| formula | symmetry | theory | remark | result |
|---|---|---|---|---|
| lithium strontium antimonide LiSrSb | Pnma | r2SCAN + SOC | The undoped crystal's own electrons and holes change the coefficient by 10 μV/K or more up to 10¹⁸ per cm³ at 900 K, and the second set's often at heavier doping and lower temperature too. Those values hang on the gap, and on giving electrons and holes the same relaxation time. r2SCAN usually makes a gap too narrow. HSE06 gives these bands a gap of 1.01 eV | undoped Seebeck coefficient (600 K) 56 μV/K; undoped Seebeck coefficient (900 K) 16 μV/K |
| calcium zinc bismuth arsenide Ca₂ZnBiAs | P2₁/m | r2SCAN and r2SCAN+rVV10 | - | highest polar longitudinal frequency 287 cm-1 |
| CsSiB₃O₇ | Pna2₁ | DFT-r2SCAN | - | powder d 0.47 pm/V; largest d with pump and harmonic polarised alike 0.81 pm/V; Miller ratio 0.169 pm/V |
| NbNiGe | Pnma | DFT-r2SCAN | - | thermal pressure at 300 K (a) 5.0 MPa/K; thermal pressure at 300 K (b) 5.7 MPa/K; thermal pressure at 300 K (c) 5.0 MPa/K |